| Compound | Symmetry | Theory | Result |
|---|---|---|---|
| orthorhombic Ba2ZnSe3 | Pnma | r2SCAN + spin-orbit coupling | valence-band spin-splitting energy 0.00 meV; linear-in-k valence-band spin-splitting parameter 0.00 eV Å; conduction-band spin splitting 0.00 meV; conduction-band spin-splitting coefficient α 0.00 eV Å |
| K2SnAsH | P21/m | r2SCAN + spin-orbit coupling | valence-band spin-splitting energy 0.00 meV; linear-in-k valence-band spin-splitting parameter 0.00 eV Å; conduction-band spin splitting 0.00 meV; conduction-band spin-splitting coefficient α 0.00 eV Å |
| monoclinic C14H8ClCuN4 | P2/c | r2SCAN + spin-orbit coupling | valence-band spin-splitting energy 0.00 meV; linear-in-k valence-band spin-splitting parameter 0.00 eV Å; conduction-band spin splitting 0.00 meV; conduction-band spin-splitting coefficient α 0.00 eV Å |
| monoclinic CsTi3O(PO4)(P2O7)2 | Cm | r2SCAN + spin-orbit coupling | valence-band spin-splitting energy 2 meV; conduction-band spin splitting 13 meV |
| Sr3SnTe4 | P4/mmm | r2SCAN + spin-orbit coupling | valence-band spin-splitting energy 0.00 meV; linear-in-k valence-band spin-splitting parameter 0.00 eV Å; conduction-band spin splitting 0.00 meV; conduction-band spin-splitting coefficient α 0.00 eV Å |
| monoclinic lithium triniobate | P2_1/c | r2SCAN + spin-orbit coupling | valence-band spin-splitting energy 0.00 meV; linear-in-k valence-band spin-splitting parameter 0.00 eV Å; conduction-band spin splitting 0.00 meV; conduction-band spin-splitting coefficient α 0.00 eV Å |
| rhombohedral Ag3SF | R3 | r2SCAN + spin-orbit coupling | valence-band spin-splitting energy 120 meV; conduction-band spin splitting 0.00 meV; conduction-band spin-splitting coefficient α 0.10 eV Å |
| rhombohedral NaICl2 | R-3m | r2SCAN + spin-orbit coupling | valence-band spin-splitting energy 0.00 meV; linear-in-k valence-band spin-splitting parameter 0.00 eV Å; conduction-band spin splitting 0.00 meV; conduction-band spin-splitting coefficient α 0.00 eV Å |
| orthorhombic pentalithium gallate | Pmmn | r2SCAN + spin-orbit coupling | valence-band spin-splitting energy 0.00 meV; linear-in-k valence-band spin-splitting parameter 0.00 eV Å; conduction-band spin splitting 0.00 meV; conduction-band spin-splitting coefficient α 0.00 eV Å |
| trigonal LiCaBiCl6 | P-31c | r2SCAN + spin-orbit coupling | valence-band spin-splitting energy 0.00 meV; linear-in-k valence-band spin-splitting parameter 0.00 eV Å; conduction-band spin splitting 0.00 meV; conduction-band spin-splitting coefficient α 0.00 eV Å |
| C22H26CdN4O6 | C2 | r2SCAN + spin-orbit coupling | valence-band spin-splitting energy 0.00 meV; conduction-band spin splitting 0.00 meV |
| rhombohedral Li2ScNpO6 | R3 | r2SCAN + spin-orbit coupling | valence-band spin-splitting energy 47 meV; conduction-band spin splitting 23 meV |
| triclinic C8H2Ag5N5O9 | P-1 | r2SCAN + spin-orbit coupling | valence-band spin-splitting energy 0.00 meV; linear-in-k valence-band spin-splitting parameter 0.00 eV Å; conduction-band spin splitting 0.00 meV; conduction-band spin-splitting coefficient α 0.00 eV Å |
| monoclinic TeSO4 | C2/c | r2SCAN + spin-orbit coupling | valence-band spin-splitting energy 0.00 meV; linear-in-k valence-band spin-splitting parameter 0.00 eV Å; conduction-band spin splitting 0.00 meV; conduction-band spin-splitting coefficient α 0.00 eV Å |
| CaO | Pm-3m | r2SCAN + spin-orbit coupling | valence-band spin-splitting energy 0.00 meV; linear-in-k valence-band spin-splitting parameter 0.00 eV Å; conduction-band spin splitting 0.00 meV; conduction-band spin-splitting coefficient α 0.00 eV Å |
| LiSr2TaN3F | Pbca | r2SCAN + spin-orbit coupling | valence-band spin-splitting energy 0.00 meV; linear-in-k valence-band spin-splitting parameter 0.00 eV Å; conduction-band spin splitting 0.00 meV; conduction-band spin-splitting coefficient α 0.00 eV Å |